First-principles data

HSE06 predicts that a complex of an As-on-B antisite and an As-on-B antisite in zinc-blende BAs (in its lowest form at each charge) (remark: not checked against measurements) has a transition level ε(+/0) measured from the VBM of 0.99 eV, a linear pressure coefficient of ε(+1/0) − E_VBM of -2 meV/GPa and a rate of change with pressure of EC − ET for the (+1/0) level of -5 meV/GPa. r2SCAN predicts that a Se dopant on an O site in bixbyite In2O3 (charge +4, Se relaxed off the site, like an interstitial beside a vacancy) has a minimum principal value of the onsite force-constant tensor Φii of the selenium atom of 8.6 eV/Å², a middle eigenvalue of the on-site force-constant matrix of Se of 23.4 eV/Å² and a maximum principal value of the onsite force-constant tensor Φii of the selenium atom of 28.8 eV/Å². HSE06 ΔSCF on r²SCAN geometries gives a Ga atom (with a share of the trapped electrons; neighbours O at 1.85 and 1.86 Å; nearest metal In at 2.76 Å; 2.73 Å from the defect) at an O vacancy (charge 0; the missing O was bonded to 1 In and 2 Zn; nearest metals Zn at 1.9 Å, Zn at 2.0 Å, Ga at 2.7 Å, In at 2.7 Å and Zn at 3.5 Å) in a-In–Ga–Zn–O with cation ratio In:Ga:Zn = 1:1:2 (remark: not checked against measurements; a learned potential made the glass) a core-electron binding energy shift ΔCEBE of Ga 2p from the Ga mean in the defect-free film of 0.15 eV. DD-r²SCAN predicts that a complex of a Be dopant on a Ga site and a P dopant on a N site in GaN (in its lowest form at each charge) (remark: not checked against measurements) has a relaxation volume of the defect with charge 0 of 6.2 Å^3, a dE_f/dε for biaxial strain in the (001) plane, tension positive, q = 0 of -100 meV/%, a strain sensitivity of the defect formation energy under [100] uniaxial tensile stress, signed minimum over orientations (q = 0) of -46 meV/% and a highest slope of formation energy vs. tensile strain among defect orientations, uniaxial stress along [100], charge 0 of -28 meV/%. optB88-vdW//rev-vdW-DF2 gives the bond-breaking step N2H4* → NH2NH* + H* on chlorine-precovered molybdenum (110), 5.3 Cl nm⁻² (1.12 nm² cell) (remark: not checked against measurements; the layer rearranges into a higher form than its reference, and a lower one may exist) a reaction energy with each species adsorbed separately of -0.89 eV. r²SCAN ΔSCF gives an O atom (neighbours Ga at 1.88 Å (which has 4 O), Zn at 1.94 Å (4 O), Zn at 2.00 Å (4 O), Zn at 2.01 Å (4 O)) in gallium zinc oxide (amorphous, 1 Ga per 5 Zn) (defect-free, quenched sample 7) (remark: not checked against measurements; a learned potential made the glass) a core-electron binding energy shift ΔCEBE of O 1s from the O mean in the defect-free film of 0.63 eV. HSE06 predicts that a Pt dopant on a Ti site in antiferrodistortive SrTiO3 (charge -1, spin 1/2, about C1 symmetry, nucleus: Ti with 6 O at 1.79 to 2.03 Å, 3.93 Å from the atom with the most spin) (remark: hardly checked against measurements for such a metal; some of the distortion may be the host's own) has a ⁴⁷Ti principal hyperfine coupling constant (smallest in magnitude) of -6.75 MHz, a principal value of A(⁴⁷Ti) with the second-largest magnitude of -7.20 MHz, a ⁴⁷Ti principal hyperfine coupling constant (largest in magnitude) of -12.1 MHz and a core spin-polarisation contribution to the ⁴⁷Ti Fermi contact term of 3.16 MHz. transition-state theory with Eckart tunneling on r²SCAN-D4//ωB97X-D3(BJ) predicts that the gas-phase protolysis MoH2(EtCp)2 + HCl → MoH2(EtCp)Cl + EtCpH (EtCpH: 1-ethylcyclopentadiene) (remark: the same calculation in ωB97M-V missed its lab check on rates) has a log10 of the high-pressure-limit rate constant (cm³ molecule⁻¹ s⁻¹) at 100 °C of -26.2, a log10 of the high-pressure-limit rate constant (cm³ molecule⁻¹ s⁻¹) at 200 °C of -23.5, a log10 of the high-pressure-limit rate constant (cm³ molecule⁻¹ s⁻¹) at 300 °C of -21.8 and a log10 of the high-pressure-limit rate constant (cm³ molecule⁻¹ s⁻¹) at 400 °C of -20.6.